Computed values

- vacuum-separated ZrO2 (001) slab containing 6 cation planes and constructed from the non-centrosymmetric orthorhombic structure (space group Pca2_1), polar c axis, +3% in-plane biaxial strain, unpassivated, face labels refer to the polarization before relaxation: r²SCAN+rVV10 (remark: not checked against measurements; the film left that phase as it relaxed, and what it became depends on the search) mean bond length in cation layer 1 (counted from the polarization's positive face) 2.088 Å, mean bond length in cation layer 2 (counted from the polarization's positive face) 2.143 Å, mean bond length in cation layer 3 (counted from the polarization's positive face) 2.147 Å, mean bond length in cation layer 4 (counted from the polarization's positive face) 2.148 Å, mean bond length in cation layer 5 (counted from the polarization's positive face) 2.144 Å, mean bond length in cation layer 6 (counted from the polarization's positive face) 2.088 Å
- freestanding HfO2 membrane with (011) faces and 8 cation layers, derived from the monoclinic P21/c polymorph, double-sided HF adsorption, 1 per side per 37 Å² cell: r²SCAN+rVV10 (remark: not checked against measurements) mean bond length in cation layer 1 (counted from the surface, mean of both faces) 2.077 Å, mean bond length in cation layer 2 (counted from the surface, mean of both faces) 2.124 Å, mean bond length in cation layer 3 (counted from the surface, mean of both faces) 2.122 Å, mean bond length in cation layer 4 (counted from the surface, mean of both faces) 2.123 Å